Computed values

When C₄H₇I₂NS₂ (space group Cc) (at 10 GPa) is calculated with r2SCAN+D3(BJ), the lowest q = 0 optical phonon frequency ν_opt (minus sign if imaginary) is 49.31 cm-1.